[SCAN] SnGe2Si3N8 in R3m, neutral Ge on the Si site, 28-atom cell, μi = μi(pure element) (remark: doubtful: it includes the strain energy of another functional's geometry): formation enthalpy = 2.76 eV